Simulation summary

Compound, Space group, System, Method, Remark, Result
electron-impact cracking of CuCl(C2H4) gas to Cu(C2H4)⁺ + Cl + 2e⁻, -, -, r²SCAN-D4//ωB97X-D3(BJ), not checked against measurements, reaction threshold energy from thermochemistry at 0 K 11.43 eV
bare Ru(0001), -, "W atom (in F3W; bonded to 3 F, and to 2 Ru of the surface) of the adsorbed product of the step WF4* → WF3* + F* (earlier: WF6 dissociates at its bond to F, then the fragment gives F to the face), coverage 0.99 per nm²", PBEsol ΔSCF on r²SCAN+rVV10 geometries, "its lab check passed, but had no case like this; its calibration, in a metal, may not carry over; the product may have lower forms; less sure for a transition metal in a compound", W 4f7/2 core-level binding energy relative to EF (calibrated against one experimental peak) 32.45 eV
NiSi, Pnma, -, PBEsol on rescaled r²SCAN geometries, not checked against measurements, bulk Sharvin conductance per unit area in the [010] direction at room temperature 0.577 ×10¹⁵ S/m²
SiH3SiH2SiH2* dissociation to SiH3SiH2* + SiH2* on TaSi2(10-12)-Si, -, -, harmonic transition-state theory on rev-vdW-DF2, this method missed its lab check on barriers, log10(kf/s⁻¹) at 200 °C 7.5; log10(kf/s⁻¹) at 300 °C 8.5; log10(kf/s⁻¹) at 400 °C 9.2; base-10 logarithm of the per-site reverse rate constant in s⁻¹ at 300 °C and unit coverages 2.7